## KPd$_{2}$S$_{3}$ (R$\bar{3}$m, No. 166)
r2SCAN results
distance to the next valence band: 0.01 eV

## BaSeO$_{3}$ (P2$_{1}$/c, No. 14)
r2SCAN shifted to the HSE06 gap results
refractive index at 589 nm (at 12° from a): 1.73
refractive index at 589 nm (along b): 1.84
refractive index at 589 nm (at 26° from c): 1.87

## MgPd$_{2}$Si (Pnma, No. 62)
r2SCAN results
interband ε2 (3 eV): 9.3
interband ε2 (5 eV): 6.5

## Fe$_{5}$O$_{2}$F$_{8}$ (P2$_{1}$, No. 4)
r2SCAN+U results
gap slope with pressure: -15.9 meV/GPa
theoretical gap slope with log volume: 1.89 eV
theoretical least direct gap slope with log volume: 1.80 eV
log moment slope with log volume: 0.09
hydrostatic bulk modulus: 119 GPa